{"compound": "LiV4O8", "space_group": "I-4m2", "method": "DFT (r2SCAN)", "largest local moment [μ_B]": 0.97, "absolute spin polarisation at the Fermi level [%]": 100}
{"compound": "Co4Ta7B7Te2", "space_group": "Cm", "method": "r²SCAN+rVV10", "remark": "the magnetic order is undecided", "largest local moment [μ_B]": 0.44}
{"compound": "MoCrF7", "space_group": "C2/c", "method": "r²SCAN+U", "largest local moment [μ_B]": 2.39, "saturation magnetization [T]": 0.00, "energy of the lowest non-ferromagnetic order relative to the ferromagnetic state [meV per magnetic atom]": -10}
{"compound": "Ce3B2N4", "space_group": "Immm", "method": "DFT (r2SCAN)", "largest local moment [μ_B]": 0.81, "saturation magnetization [T]": 0.21, "absolute spin polarisation at the Fermi level [%]": 66, "energy of the lowest non-ferromagnetic order relative to the ferromagnetic state [meV per magnetic atom]": 1}
{"compound": "Bi2CrTi4Li", "space_group": "I4/mcm", "method": "DFT (r2SCAN)", "largest local moment [μ_B]": 1.82, "saturation magnetization [T]": 0.08, "absolute spin polarisation at the Fermi level [%]": 98, "energy of the lowest non-ferromagnetic order relative to the ferromagnetic state [meV per magnetic atom]": 7}
{"compound": "FeAsSe", "space_group": "Pmn21", "method": "DFT (r2SCAN)", "largest local moment [μ_B]": 1.16, "saturation magnetization [T]": 0.00, "absolute spin polarisation at the Fermi level [%]": 0.0, "energy of the lowest non-ferromagnetic order relative to the ferromagnetic state [meV per magnetic atom]": -24}
{"compound": "Pd2Ir2Co", "space_group": "R-3m", "method": "DFT (r2SCAN)", "largest local moment [μ_B]": 2.24, "saturation magnetization [T]": 0.00, "absolute spin polarisation at the Fermi level [%]": 0.0, "energy of the lowest non-ferromagnetic order relative to the ferromagnetic state [meV per magnetic atom]": -33}
{"compound": "Pd2MnO6", "space_group": "Pm", "method": "r²SCAN+U", "largest local moment [μ_B]": 2.64, "saturation magnetization [T]": 0.00, "energy of the lowest non-ferromagnetic order relative to the ferromagnetic state [meV per magnetic atom]": -11}
{"compound": "MnLiF3", "space_group": "Fddd", "method": "DFT (r2SCAN)", "largest local moment [μ_B]": 4.21, "saturation magnetization [T]": 0.00, "energy of the lowest non-ferromagnetic order relative to the ferromagnetic state [meV per magnetic atom]": -5}
{"compound": "VLaNaO4", "space_group": "P4/nmm", "method": "r²SCANh", "largest local moment [μ_B]": 0.69, "saturation magnetization [T]": 0.00, "energy of the lowest non-ferromagnetic order relative to the ferromagnetic state [meV per magnetic atom]": -54}
{"compound": "Rb2CrVCl6", "space_group": "I4/m", "method": "r²SCAN+U+rVV10", "largest local moment [μ_B]": 3.44, "saturation magnetization [T]": 0.00, "energy of the lowest non-ferromagnetic order relative to the ferromagnetic state [meV per magnetic atom]": -10}
{"compound": "GdIBr", "space_group": "R3m", "method": "r²SCAN+rVV10", "largest local moment [μ_B]": 7.35, "saturation magnetization [T]": 0.94, "energy of the lowest non-ferromagnetic order relative to the ferromagnetic state [meV per magnetic atom]": 0.0}
{"compound": "RhMnSi", "space_group": "Pnma", "method": "DFT (r2SCAN)", "largest local moment [μ_B]": 3.76, "saturation magnetization [T]": 1.07, "absolute spin polarisation at the Fermi level [%]": 7, "energy of the lowest non-ferromagnetic order relative to the ferromagnetic state [meV per magnetic atom]": 4}
{"compound": "VCoCs2Cl6", "space_group": "Pmma", "method": "r²SCAN+U+rVV10", "largest local moment [μ_B]": 2.67, "saturation magnetization [T]": 0.00, "energy of the lowest non-ferromagnetic order relative to the ferromagnetic state [meV per magnetic atom]": -68}
{"compound": "Mn2O5S", "space_group": "I41/amd", "method": "DFT (r2SCAN)", "largest local moment [μ_B]": 4.09, "saturation magnetization [T]": 0.00, "energy of the lowest non-ferromagnetic order relative to the ferromagnetic state [meV per magnetic atom]": -96}
{"compound": "MnVP8", "space_group": "C2", "method": "r²SCAN+rVV10", "largest local moment [μ_B]": 0.72, "saturation magnetization [T]": 0.03, "absolute spin polarisation at the Fermi level [%]": 48, "energy of the lowest non-ferromagnetic order relative to the ferromagnetic state [meV per magnetic atom]": -10.3}